First-principles data

RPBE gives LaNi2GeSb(101) (No. 129) a ΔE_H (RPBE) of -0.08 eV, a ΔE_S (RPBE) of -1.83 eV and a difference in energy of adsorption (H minus S) at the GGA-RPBE level of 1.75 eV. RPBE predicts that the (001) surface of SrRu2As2 (I4/mmm) (slab: large) has a ΔE_H (RPBE) of 0.38 eV. RPBE predicts that ScZr3C3O (No. 38) (slab: large) has a ΔE_H (RPBE) of -0.28 eV. RPBE predicts that the (010) surface of Ba3O2Te (Cmcm) has a ΔE_H (RPBE) of 1.57 eV. RPBE predicts that Mn2SnN3(110) (No. 36) (slab: large) has a ΔE_H (RPBE) of -0.60 eV, a ΔE_Cl (RPBE) of -0.38 eV and a difference in energy of adsorption (H minus Cl) at the GGA-RPBE level of -0.23 eV. RPBE predicts that LiTiTa2N4(0001) (No. 164) (slab: large) has a ΔE_H (RPBE) of -0.64 eV. RPBE gives VMn5Sn10Sb2(010) (No. 22) a ΔE_H (RPBE) of -0.17 eV. RPBE predicts that CoNi3Ge4(001) (No. 6) has a ΔE_H (RPBE) of -0.07 eV. RPBE gives ThNiBN(001) (No. 129) a ΔE_H (RPBE) of 0.17 eV. RPBE gives the (110) surface of FeNi2B (Pnma) a ΔE_H (RPBE) of -0.48 eV, a ΔE_OH* (RPBE) of -0.61 eV and an E_ads(H) − E_ads(OH) (RPBE) of 0.13 eV. RPBE gives ScHfAsP(10-14) (No. 160) a ΔE_H (RPBE) of 0.32 eV, a ΔE_CO* (RPBE) of -0.70 eV and an E_ads(H) − E_ads(CO) (RPBE) of 1.02 eV. RPBE gives MnCoAs2(10-13) (No. 187) (slab: large) a ΔE_H (RPBE) of -0.11 eV, a ΔE_S (RPBE) of -0.96 eV and a difference in energy of adsorption (H minus S) at the GGA-RPBE level of 0.85 eV. RPBE predicts that FeCo7Cu2Te2(0001) (No. 156) (slab: large) has a ΔE_H (RPBE) of 0.86 eV. RPBE predicts that the (10-11) surface of Mn4Si3P (R3) (slab: large) has a ΔE_H (RPBE) of -0.12 eV, a ΔE_N (RPBE) of 0.20 eV and a difference in energy of adsorption (H minus N) at the GGA-RPBE level of -0.33 eV. RPBE predicts that Rh3Bi2Te(010) (No. 63) has a ΔE_H (RPBE) of -0.33 eV. RPBE predicts that the (21-2) surface of Ni2IrPt2Cu9Ga2 (P2/m) has a ΔE_H (RPBE) of -0.58 eV, a ΔE_CH3* (RPBE) of 0.60 eV and an E_ads(H) − E_ads(CH3) (RPBE) of -1.18 eV.